DFT results

According to ωB97M-V/SMD//B3LYP-D4, the second intermediate in the aqueous cleavage of the Si-N bond of Si(OSiH3)(NH2)2-NHSiH3 (a cluster model of silicon oxynitride) by H3PO4 (3 further explicit waters, etchant at 1 mol/L, associative path; at this point: adduct) has a Si-N Wiberg bond order (bond to the leaving group) of 0.81, an intrinsic atomic orbital charge on the central Si of 1.80 e and an intrinsic atomic orbital charge on the leaving N of -1.18 e.
According to ωB97M-V/SMD//B3LYP-D4, the fourth intermediate in the aqueous cleavage of the Si-N bond of Si(NH2)2F-NH2 (a cluster model of silicon nitride) by acid hydrolysis with H3O⁺ (3 further explicit waters, etchant at 1 mol/L, associative path; at this point: adduct) has a Si-N Wiberg bond order (bond to the leaving group) of 0.47, an intrinsic atomic orbital charge on the central Si of 1.85 e, an intrinsic atomic orbital charge on the leaving N of -0.77 e and a Si-O Wiberg bond order (new bond) of 0.77.
At the ωB97M-V/SMD//B3LYP-D4 level, the third transition state in the aqueous cleavage of the Si-N bond of Si(OH)3-N(SiH3)2 (a cluster model of silicon nitride) by HO2⁻ (keeping its O-O bond) (3 further explicit waters, etchant at 1 mol/L, associative path; at this point: Si-N breaks) shows a Si-N Wiberg bond order (bond to the leaving group) of 0.23, an intrinsic atomic orbital charge on the central Si of 1.85 e and an intrinsic atomic orbital charge on the leaving N of -1.12 e.
According to ωB97M-V/SMD//B3LYP-D4, the first intermediate in the aqueous cleavage of the Si-N bond of Si(OSiH3)2(NH2)-NHSiH3 (a cluster model of silicon oxynitride) by water (3 further explicit waters, in pure water, associative path; at this point: adduct) has a Si-N Wiberg bond order (bond to the leaving group) of 0.72, an intrinsic atomic orbital charge on the central Si of 1.80 e and an intrinsic atomic orbital charge on the leaving N of -1.17 e.
According to ωB97M-V/SMD//B3LYP-D4, the third activated complex formed as the OH⁻ ion breaks the Si–N bond of Si(NH2)3-NHSi(OH)3 (a cluster mimicking silicon nitride) in aqueous solution (3 further explicit waters, etchant at 1 mol/L, associative path; at this point: 2 H transfers) has a Si-N Wiberg bond order (bond to the leaving group) of 0.53, an intrinsic atomic orbital charge on the central Si of 1.72 e and an intrinsic atomic orbital charge on the leaving N of -1.06 e.
According to ωB97M-V/SMD//B3LYP-D4, the intermediate in the aqueous cleavage of the Si-N bond of Si(NH2)(OH)2-N(SiH3)2 (a cluster model of silicon nitride) by F⁻ (3 further explicit waters, etchant at 1 mol/L, associative path; at this point: adduct) has a Si-N Wiberg bond order (bond to the leaving group) of 0.67, an intrinsic atomic orbital charge on the central Si of 1.82 e, an intrinsic atomic orbital charge on the leaving N of -1.33 e and a Si-F Wiberg bond order (new bond) of 0.44.
According to ωB97M-V/SMD//B3LYP-D4, the third transition state in the aqueous cleavage of the Si-N bond of SiF3-N(SiH3)2 (a cluster model of silicon nitride) by acid hydrolysis with H3O⁺ (3 further explicit waters, etchant at 1 mol/L, associative path; at this point: H transfer) has a Si-N Wiberg bond order (bond to the leaving group) of 0.61, an intrinsic atomic orbital charge on the central Si of 1.98 e and an intrinsic atomic orbital charge on the leaving N of -1.24 e.
According to ωB97M-V/SMD//B3LYP-D4, transition state 1 of the aqueous reaction in which water, aided by NH3, splits the Si–N bond of the Si nitride model cluster Si(OH)3-NHSiH3 (3 further explicit waters, etchant at 1 mol/L, associative path; at this point: Si-O forms) has a Si-N Wiberg bond order (bond to the leaving group) of 0.77, an intrinsic atomic orbital charge on the central Si of 1.85 e, an intrinsic atomic orbital charge on the leaving N of -1.19 e and a Si-O Wiberg bond order (forming bond) of 0.21.
According to ωB97M-V/SMD//B3LYP-D4, transition state 1 of the aqueous reaction in which water, aided by H3PO4, splits the Si–N bond of the Si nitride model cluster SiH(OH)2-NHSiH3 (3 further explicit waters, etchant at 1 mol/L, associative path; at this point: Si-O forms) has a Si-N Wiberg bond order (bond to the leaving group) of 0.51, an intrinsic atomic orbital charge on the central Si of 1.59 e, an intrinsic atomic orbital charge on the leaving N of -0.95 e and a Si-O Wiberg bond order (forming bond) of 0.20.
According to ωB97M-V/SMD//B3LYP-D4, the second TS of Si-N bond scission by HCl in aqueous solution (Si(NH2)2F-NHSiH3 cluster model of silicon nitride) (3 further explicit waters, etchant at 1 mol/L, its parts already together, associative path; at this point: H transfer) has a Si-N Wiberg bond order (bond to the leaving group) of 0.81, an intrinsic atomic orbital charge on the central Si of 1.82 e and an intrinsic atomic orbital charge on the leaving N of -1.18 e.
According to ωB97M-V/SMD//B3LYP-D4, the second activated complex formed as water breaks the Si–N bond of Si(NH2)3-NHSiH3 (a cluster mimicking silicon nitride) with the help of HF in an aqueous medium (3 further explicit waters, etchant at 1 mol/L, associative path; at this point: 2 H transfers) has a Si-N Wiberg bond order (bond to the leaving group) of 0.73, an intrinsic atomic orbital charge on the central Si of 1.71 e and an intrinsic atomic orbital charge on the leaving N of -1.19 e.
At the ωB97M-V/SMD//B3LYP-D4 level, Si(NH2)3-NHSi(NH2)3 in an aqueous medium (before the bond indicated by the dash is attacked) shows a Si-N Wiberg bond order (bond to the leaving group) of 0.76, an intrinsic atomic orbital charge on the central Si of 1.73 e, an intrinsic atomic orbital charge on the leaving N of -1.21 e, a HOMO energy of -8.994 eV and a LUMO energy (may be a diffuse state) of 0.730 eV.